Calculated properties

Crystal & Space group & Method & Remark & Result \\
\hline
WMg$_3$P$_3$ & Cmcm & PET-MAD-S 1.6 (machine-learned potential) & without LO-TO splitting & highest zone-center phonon frequency 397 cm⁻¹ \\
VTa$_5$N$_6$ & P$\bar{6}$ & DFT (r2SCAN) & - & density 13.04 g/cm³; mean distance to the nearest neighbour 2.067 Å; lattice constant a 5.161 Å; lattice constant c 5.740 Å; mean distance from the V site to its 6 nearest neighbours 2.121 Å \\